First-principles data

* MoMn2P12 in C2/c: r2SCAN shifted to the HSE06 gap n∞ 4.08, electronic dielectric constant 16.6, index of refraction at 589 nm 4.81, birefringence in the long-wavelength limit 0.079, birefringence Δn at 589 nm 0.156, lowest photon energy with direct absorption coefficient α_dir ≥ 1 μm⁻¹ 1.22 eV
* Y3Ag3TiS8 in R-3m: r2SCAN meta-GGA electron density-of-states effective mass 5.8 m_0, effective density of states in the conduction band at 300 K 3.5e+20 per cm³, energy separation to the next conduction band 0.00 eV, effective hole mass 0.70 m_0, density of states effective mass of holes 2.4 m_0, Nv at 300 K 9.1e+19 per cm³
* Ni2Co(PO4)2 in P21: r2SCAN+U average Bader volume per Ni atom 9.3 Å^3, average Bader volume per Co atom 9.6 Å^3, average Bader volume per P atom 2.8 Å^3, average Bader volume per O atom 13.4 Å^3
* ZrTiAs in Pnma: r2SCAN meta-GGA dNN(Ti–As) 2.59 Å, dNN(Zr–As) 2.78 Å
* Lu4Rh7Ge6 in Im-3m: r2SCAN meta-GGA average Bader volume per Lu atom 13.3 Å^3, average Bader volume per Rh atom 18.1 Å^3, average Bader volume per Ge atom 16.9 Å^3
* LaY2Te3 in Immm: r2SCAN+rVV10 real part ε1 of the complex permittivity for 633 nm light -1.5, imaginary part of the dielectric function at 633 nm 3.6
* MgPTe3 in R-3: r2SCAN+rVV10 B/G 1.49, P-wave velocity VP 3.09 km/s, transverse sound velocity 1.84 km/s, average elastic wave velocity vm 2.04 km/s, Debye temperature θD 195 K, minimum lattice thermal conductivity 0.39 W/m·K
* La3NbO7 in Cmcm: r2SCAN meta-GGA elastic tensor component C11 259 GPa, elastic tensor component C12 95.3 GPa, elastic tensor component C13 117 GPa, elastic tensor component C22 174 GPa, elastic tensor component C23 51.3 GPa, elastic tensor component C33 251 GPa
* C20H20Cl14Hg3N4 in P-1: r2SCAN+rVV10 average N Bader charge -1.37 e, average H Bader charge 0.23 e, average Hg Bader charge 0.87 e, average C Bader charge 0.24 e, average Cl Bader charge -0.47 e
* Mg4MnTe5 in I-4: r2SCAN+rVV10 B/G 3.07, P-wave velocity VP 3.77 km/s, transverse sound velocity 1.80 km/s, average elastic wave velocity vm 2.02 km/s, Debye temperature θD 188 K, minimum lattice thermal conductivity 0.40 W/m·K
* beta-Cu3Fe4V6O24: r2SCAN+U 2p-projected electron count per O site in the occupied bands 4.9, normalized first moment of the occupied O 2p projected density of states about the VBM -2.61 eV
* AcMgHgH in P4/nmm: r2SCAN meta-GGA average Bader volume per Ac atom 26.7 Å^3, average Bader volume per Mg atom 9.5 Å^3, average Bader volume per Hg atom 44.3 Å^3, average Bader volume per H atom 10.0 Å^3